Computed values

At the r²SCAN with independent particles and HSE06's gap level, melilite-type ZnSr₂Ge₂O₇ shows an Abbe coefficient of 47.5, a polarization anisotropy of the absorption onset of 0.12 eV, an independent-particle electronic dielectric constant of 2.93, a theoretical maximum solar cell efficiency for a film 500 nm thick of 0.0 % and an optical absorption coefficient α at 589 nm of 0.00 per μm.

At the r²SCAN with independent particles and HSE06's gap level, ZnLa₂BaO₅ (I4/mcm) shows an Abbe coefficient of 37.4, a polarization anisotropy of the absorption onset of 0.15 eV, an independent-particle electronic dielectric constant of 4.14, a theoretical maximum solar cell efficiency for a film 500 nm thick of 0.0 % and an optical absorption coefficient α at 589 nm of 0.00 per μm.

According to r²SCAN with independent particles and HSE06's gap, CsMgH3 (R-3m) has an Abbe coefficient of 23.7, a polarization anisotropy of the absorption onset of 0.66 eV, an independent-particle electronic dielectric constant of 3.29, a theoretical maximum solar cell efficiency for a film 500 nm thick of 0.0 % and an optical absorption coefficient α at 589 nm of 0.00 per μm.

At the r²SCAN with independent particles and HSE06's gap level, InScN₂ (Pna2₁) shows an Abbe coefficient of 17.3, a polarization anisotropy of the absorption onset of 0.22 eV, an independent-particle electronic dielectric constant of 5.66, a theoretical maximum solar cell efficiency for a film 500 nm thick of 1.0 % and an optical absorption coefficient α at 589 nm of 0.00 per μm.

According to r²SCAN with independent particles and HSE06's gap, Cd₂GeO₄ (R-3) has an Abbe coefficient of 17.4, a polarization anisotropy of the absorption onset of 0.03 eV, an independent-particle electronic dielectric constant of 3.19, a theoretical maximum solar cell efficiency for a film 500 nm thick of 2.6 % and an optical absorption coefficient α at 589 nm of 0.00 per μm.

According to r²SCAN with independent particles and HSE06's gap, thortveitite-type In₂Si₂O₇ has an Abbe coefficient of 54.0, a polarization anisotropy of the absorption onset of 0.75 eV, an independent-particle electronic dielectric constant of 3.02, a theoretical maximum solar cell efficiency for a film 500 nm thick of 0.0 % and an optical absorption coefficient α at 589 nm of 0.00 per μm.

At the an independent-particle absorption spectrum (r²SCAN+rVV10, shifted to G0W0's gap) level, Mg₃SeS₂ (Immm) shows an Abbe coefficient of 30.2, a long-wavelength birefringence in the independent-particle approximation of 0.001, a polarization anisotropy of the absorption onset of 0.18 eV, an independent-particle refractive index in the long-wavelength limit of 2.19, an independent-particle electronic dielectric constant of 4.79 and a calculated offset of the absorption edge above E_g of 1.19 eV.

At the r²SCAN with independent particles and HSE06's gap level, olivine YNaGeO₄ shows an Abbe coefficient of 50.1, a polarization anisotropy of the absorption onset of 0.31 eV, an independent-particle electronic dielectric constant of 2.96, a theoretical maximum solar cell efficiency for a film 500 nm thick of 0.0 % and an optical absorption coefficient α at 589 nm of 0.00 per μm.

At the r²SCAN with independent particles and HSE06's gap level, Mg₃Ba₂H₁₀ (C2/m) shows an Abbe coefficient of 20.1, a polarization anisotropy of the absorption onset of 0.10 eV, an independent-particle electronic dielectric constant of 3.85, a theoretical maximum solar cell efficiency for a film 500 nm thick of 0.0 % and an optical absorption coefficient α at 589 nm of 0.00 per μm.

According to r²SCAN with independent particles and HSE06's gap, Ca3Sn2O7 (Cmc21) has an Abbe coefficient of 39.0, a polarization anisotropy of the absorption onset of 0.16 eV, an independent-particle electronic dielectric constant of 3.51, a theoretical maximum solar cell efficiency for a film 500 nm thick of 0.0 % and an optical absorption coefficient α at 589 nm of 0.00 per μm.

At the r²SCAN with independent particles and HSE06's gap level, chalcopyrite AlCuS₂ shows an Abbe coefficient of 17.3, a polarization anisotropy of the absorption onset of 0.18 eV and an independent-particle electronic dielectric constant of 5.52.

At the r²SCAN+rVV10 with independent particles and HSE06's gap level, Al₂Ca₃O₆ (R-3m) shows an Abbe coefficient of 43.6, a polarization anisotropy of the absorption onset of 0.27 eV, an independent-particle electronic dielectric constant of 2.93, a theoretical maximum solar cell efficiency for a film 500 nm thick of 0.0 % and an optical absorption coefficient α at 589 nm of 0.00 per μm.

According to r²SCAN with independent particles and HSE06's gap, monoclinic MoY₂O₆ has an Abbe coefficient of 27.5, a polarization anisotropy of the absorption onset of 0.03 eV, an independent-particle electronic dielectric constant of 4.42, a theoretical maximum solar cell efficiency for a film 500 nm thick of 0.0 % and an optical absorption coefficient α at 589 nm of 0.00 per μm.

According to r²SCAN with independent particles and HSE06's gap, GaYN₂ (Pna2₁) has an Abbe coefficient of 20.2, a polarization anisotropy of the absorption onset of 0.59 eV, an independent-particle electronic dielectric constant of 5.52, a theoretical maximum solar cell efficiency for a film 500 nm thick of 0.6 % and an optical absorption coefficient α at 589 nm of 0.00 per μm.

At the r²SCAN with independent particles and HSE06's gap level, Zr₂La₂O₅S₂ (I4/mmm) shows an Abbe coefficient of 22.8, a polarization anisotropy of the absorption onset of 0.56 eV, an independent-particle electronic dielectric constant of 4.83, a theoretical maximum solar cell efficiency for a film 500 nm thick of 0.3 % and an optical absorption coefficient α at 589 nm of 0.00 per μm.

At the r²SCAN with independent particles and HSE06's gap level, Lu2TeO6 (P42/mnm) shows an Abbe coefficient of 43.5, a polarization anisotropy of the absorption onset of 0.35 eV, an independent-particle electronic dielectric constant of 3.67, a theoretical maximum solar cell efficiency for a film 500 nm thick of 0.0 % and an optical absorption coefficient α at 589 nm of 0.00 per μm.